Calculated properties

Crystal  Symmetry  Case  Functional  Remark  Result
Li single atom on defective free-standing 1H-MoS2 monolayer with a four-atom vacancy (1 Mo + 3 neighbouring S) cut from the upper side  -  where it lands from above, in a periodic sheet of 77 atoms  HSE06+rVV10 on r2SCAN+rVV10 geometries  -  HOMO energy relative to the vacuum level on the atom's side -5.36 eV; ε_LUMO relative to E_vac on the atom's side -4.47 eV
gas-phase dissociative electron attachment e⁻ + MoOCl(NMe2) → MoCl(NMe2) + O⁻  -  -  ωB97M-V//ωB97X-D3(BJ)  not checked against measurements; a ground state's spin is unsure  Eth (thermochemical, 0 K) 4.97 eV
bare molybdenum(110)  -  full inhibitor layer of 1-hexyne (bound by BuCCH → C6H9* + ½ H2), 1.54 nm² cell, 5.9 molecules per nm²  rev-vdW-DF2//r2SCAN+rVV10  r2SCAN+rVV10 missed its lab check on layers' densities and losses  mean ΔEr per molecule -3.07 eV; adsorption reaction energy of the weakest-bound molecule in the layer (negative = exothermic) -1.98 eV
reaction Ru(PhEt)* + O* → Ru(cyclo[C(CHCH3)CHCHCHCHCH])* + OH* on Ru(10-11)  -  PhEt: ethylbenzene  harmonic transition-state theory on rev-vdW-DF2  this method missed its lab check on barriers; the barrier may be too low, as DFT didn't follow the whole path  log10 of the forward reaction rate per site in s⁻¹ at unit coverages and 200 °C 0.9; log10 of the forward reaction rate per site in s⁻¹ at unit coverages and 300 °C 3.0; log10 of the forward reaction rate per site in s⁻¹ at unit coverages and 400 °C 4.5; log10(k_rev/s⁻¹) at 300 °C, per site at unit coverages 0.6
gas-phase dissociation Mo(cod) → Mo + cod  -  cod: 1,5-cyclooctadiene  B2GP-PLYP-D3(BJ)//ωB97X-D3(BJ)  not checked against measurements  bond dissociation energy at 0 K 2.03 eV
titanium  P63/mmc, hexagonal  Cu in an interstitial position (Cu_{i})  optB86b-vdW on r2SCAN geometries  not checked against measurements; it pushes an atom of Ti off its site  solution energy of Cu relative to bulk Cu 1.90 eV
dimerized Si(100) (2×1) with a monolayer of F, one on each dimer atom  -  Cl atom (in CH3AlCl; bonded to Al) of reacted AlMe2Cl (split into CH3AlClF (with F from the slab, on F) and CH3 (on Si)), coverage 0.85 per nm²  PBEsol ΔSCF on r2SCAN+rVV10 geometries  not checked against measurements; other products may be lower  core-level Cl 2p3/2 binding-energy shift (relative to Cl bonded to Al in gaseous AlMe2Cl) -0.47 eV
gas-phase reaction Si(NMe2)3(NEt2) → SiH(NMe2)3 + EtN=CHMe  -  -  transition-state theory on PBE0-D3(BJ)  not checked against measurements  lg(k∞/s⁻¹) at T = 200 °C -20.8; lg(k∞/s⁻¹) at T = 300 °C -14.9; lg(k∞/s⁻¹) at T = 400 °C -10.8